Calculated properties

Formula & Symmetry & System & Functional & Remark & Result \\
\hline
SnCu$_{2}$Au$_{2}$Sb & I4mm & (100) surface plane, d$_{slab}$ = 8.3 Å & DFT-HSE06 & doubtful & density of states within about 0.2 eV of the Fermi level 0.286 states/eV per atom \\
Ga$_{3}$P$_{2}$As & P3m1 & neutral As$_\text{Ga}$ (site 4 of 6), 48-atom supercell & DFT-r2SCAN & - & mean outward shift of the defect site's first shell of neighbours 0.123 Å; largest shift of a host atom 0.136 Å \\
ordered Cd$_{0.75}$Hg$_{0.25}$S$_{0.75}$Se$_{0.25}$ & Cm & (010) surface plane, d$_{slab}$ = 4.2 Å & DFT-HSE06 & - & electron affinity 3.56 eV \\
CaO2 & Immm & (001) surface, 9.1 Å film & HSEsol & - & calculated smallest direct gap 4.082 eV \\
Zr13V2Ni12Al3 & Pm & far pair & DFT-HSE06 & doubtful: it includes the strain energy of another functional's geometry & interaction energy of the pair (negative for attraction) 0.636 eV \\
BiIn$_{5}$ & R32 & (10$\bar{1}$0) surface plane, d$_{slab}$ = 6.6 Å & DFT-r2SCAN & - & mean distance to the nearest neighbour 3.049 Å; distance between the film's outermost nuclei 5.421 Å; shortest distance between two atoms 2.952 Å \\
Pt4PdCu7 & P-3m1 & Cd substituting for Cu (site 1 of 4), 14.3% Cd & WC & - & density of states within about 0.4 eV of the Fermi level 0.459 states/eV per atom \\
InBP$_{2}$ & R3m & Ga$_\text{In}$ (site 2 of 2), 1/8 substitution & DFT-r2SCAN & - & density of states within about 0.4 eV of the Fermi level 0.052 states/eV per atom \\
Fe$_{3}$CrSb$_{4}$ & P$\bar{3}$m1 & - & DFT-HSE06 & - & density of states within about 0.2 eV of the Fermi level 0.502 states/eV per atom; spin polarisation near the Fermi level -30.68 %; largest spin moment on one atom 3.528 μB \\
1T-tantalum carbosulfide & - & sheet, 1L & HSE06+D3(BJ) & - & density of states within about 0.2 eV of the Fermi level 0.211 states/eV per atom \\
Sn$_{4}$Pb$_{4}$Se$_{2}$SbTe$_{5}$ & R3m & middle impurity pair & DFT-PBEsol & - & interaction energy of the pair (negative for attraction) 0.134 eV \\
rhombohedral bismuth triselenide & R$\bar{3}$m & S$_\text{Se}$ (6-fold site), 1/21 substitution & r²SCAN+D3(BJ) & - & lattice constant a 4.136 Å; lattice constant c 29.23 Å; mean distance from the doped site to its 6 nearest neighbours 3.020 Å; change in volume per atom -0.558 % \\
VNbS$_{5}$ & P2$_{1}$/m & sheet, layer count 2 & HSE12s+SOC & doubtful: the k-mesh, or the interpolation on it, may be too coarse & work function 5.13 eV \\
Ga$_{2}$InLa$_{4}$ & R$\bar{3}$m & Mg$_\text{In}$, 1/4 substitution & DFT-PBEsol & - & density of states within about 0.4 eV of the Fermi level 0.927 states/eV per atom \\
InSeO3F & P21/m & (100) surface, 8.4 Å film & DFT-HSE06 & - & mean distance to the nearest neighbour 1.808 Å; distance between the film's outermost nuclei 8.092 Å; shortest distance between two atoms 1.667 Å \\
VCsCl$_{6}$ & F$\bar{4}$3m & Sn$_\text{V}$, 1/4 substitution & DFT-HSE06 & - & calculated widest gap near the Fermi level 1.839 eV; largest spin moment on one atom 0.105 μB \\